Calculated properties

Within r2SCAN+SOC, rhombohedral CaAg$_{4}$P$_{2}$ (space group #166) is found to have an E$_{form}$ of -0.31 eV/atom. Within r2SCAN-L, trigonal ordered Ba$_{0.5}$Sr$_{0.5}$ (space group #164) is found to have an E$_{form}$ of 0.02 eV/atom.